* SmOsIrP2 (space group P4/nmm, #129): r2SCAN atomic volume 16.4 A^3/atom
* Si: silicon with 1 C, 2 O and 1 H added, and 1 Si removed, structure d6726a: our DFT code (PBEsol) energy relative to the starting structure -1.37 eV
* ZrSnS3 (001) (space group Pnma, #62): r2SCAN+rVV10 ionisation energy 5.75 eV
* crystal of WS2 grown at anion share 0.85 and a temperature of 1100 °C, with niobium doping of 10^20.55 per cm³: our DFT code (r2SCAN) log10 of the hole concentration in cm⁻³ 20.55, dopant supersaturation -0.248 eV
* barium titanium oxide (space group P63/mmc, #194), without spin polarization: r2SCAN+rVV10 E_form -3.45 eV/atom [experiment: BaTiO3 (P4mm): formation enthalpy -1653 kJ/mol (298 K)]
* +1.3%-strained Al32Ga16N48 containing Se as an impurity: HSE (32% exact exchange) energy of formation from the unstrained binaries 9 meV per cation
* rock-salt rubidium chloride (space group Fm-3m, #225): DD-r2SCANH with spin-orbit coupling calculated E_gap 8.67 eV [experiment: band gap 8.5 eV (NaCl structure)]
* Ti2Nb2CuZn (space group P4mm, #99): r2SCAN total magnetic moment per atom 0.00 μ_B/atom
* NaLaSiSe4 (space group Ama2, #40): r2SCAN+rVV10 E_form -1.41 eV/atom
* Mo8ZnSb (space group P4mm): r2SCAN density ρ 9.90 g/cm³, cohesive energy of the solid 4.83 eV/atom, Fermi-level density of states 0.367 per eV per atom
* TiN on 2.35 nm HfO2 and 0.4 nm SiO2, cap plane with 1 Sc and 2 Zr, oxygen plane with 3 vacant, contact plane with 4 vacant, second plane with 1 C: Tsu-Esaki tunnelling with the PBEsol/HSE06 barrier and PBEsol band mass log₁₀ of the leakage current density through the gate stack -5.98 A/cm²
* Pt3Ga7 (321) (space group Im-3m, #229): r2SCAN surface energy γ 1.13 J/m2
* CsTi2Se4 (space group R-3m), (0001) surface, another cut: PBE surface energy γ 0.40 J/m2
* betaII-trilithium vanadate: r2SCAN total magnetic moment per atom 0.00 μ_B/atom
* as-grown cubic BN with 10^19.65 cm⁻³ Be doping (growth conditions: 1700 °C, anion share 1): our DFT code (r2SCAN) log10 of the hole concentration in cm⁻³ 19.25, dopant supersaturation -0.119 eV
* L12 ScIr3: PBE atomic volume 15.3 A^3/atom
* LiBiMgCl6 (space group R3, #146), gap: HSE06, wavelength: 589, thickness: 500: r2SCAN+rVV10 with independent particles and HSE06's gap ion-clamped dielectric constant within the independent-particle approximation (IPA) 3.71
* TbNiSi3 (space group Cmmm), (131) surface: PET-MAD ΔE_ads of undissociated CO (relaxed and computed with an ML potential) -1.97 eV
* CaAl2Si2-type BaCd2As2 (space group P-3m1, #164): r2SCAN+rVV10 total magnetic moment per atom 0.00 μ_B/atom
* neutral VV center in 3C-SiC with a back Sn atom under (−2, +0.2, −2)% strain: r2SCAN energies of spin-polarised determinants ES − ET 0.16 eV
* LiBa3P (space group P-6m2, #187): r2SCAN density ρ 3.49 g/cm³, cohesive energy of the solid 2.81 eV/atom
* LaSbSe (space group I4/mmm): r2SCAN+rVV10 atomic volume 27.9 A^3/atom
* HfO2: polar orthorhombic HfO2 with 1 La and 1 Zr added, and 2 Hf and 1 O removed, in charge state −2, structure 992fb1: our DFT code (PBEsol) energy relative to the starting structure -0.38 eV
* Th3Cu4Sn4 (space group Immm, #71): r2SCAN atomic volume 22.0 A^3/atom
* hexagonal antiperovskite Ba3SbN (space group P63/mmc): r2SCAN+rVV10 total magnetic moment per atom 0.00 μ_B/atom
* crystal of WSe2 grown at anion share 0.7 and a temperature of 950 °C, with niobium doping of 10^20.3 per cm³: VASP (PBEsol with hybrid band edges) log10 of the hole concentration in cm⁻³ 20.30, EA − EV 0.139 eV, dopant supersaturation -0.244 eV
* Ca4O3(OH)2 (space group P-3m1, #164): HSE06 calculated lowest direct bandgap 5.97 eV
* CsCl-type IrAl (110): PBE vacuum work function 5.02 eV
* TaAlB4 (0001) (space group P6/mmm, #191): r2SCAN surface energy γ 1.32 J/m2
* rubidium tantalate (space group P4mm, #99): r2SCAN total magnetic moment per atom 0.00 μ_B/atom
* Cu2Ga (space group P-62m): r2SCAN density ρ 8.68 g/cm³, E_hull (compound itself excluded from the hull) 32 meV atom⁻¹, cohesive energy of the solid 3.62 eV/atom, Fermi-level density of states 0.26 per eV per atom
* Tl in Cu at 350 °C: VASP (PBE) solute-vacancy binding energy Eb 0.387 eV, solute–vacancy exchange barrier 0.159 eV, solute diffusion activation energy 1.45 eV, log₁₀ solute diffusivity (cm²/s) -13.83